PBE0-D3(BJ) on r2SCAN+rVV10 geometries predicts that the reaction Si-O + H2O → Si-OH + H-O of one molecule with one Si-O bond in x = 1.75 composition of a-SiOₓ modeled by Si<sub>40</sub>O<sub>70</sub> (at one 1.64 Å bond picked for a low transition state and for a low product, with the attacked Si bonded to 3 O and 1 Si, and the leaving O to 2 Si at an angle of 139° to the bond) (remark: the same calculation in r2SCAN+rVV10 missed its lab check on reaction energies; the glass is a bond-switching model) has a reaction energy (from the free gas and the empty glass, negative if favourable) of -0.62 eV.